Within RPBE + defect scattering theory, AuAl [P21/m, #11] (angle between the a and c axes of 92°) (remark: not checked against measurements; this defect holds the excess only above a site fraction of about 8e-03 at 400 °C) is found to have a specific residual resistivity of excess Au accommodated as Au_Al antisites on 2e sites with nearest-neighbour Au at 2.61 Å (dilute limit) of 7.80 micro-ohm cm.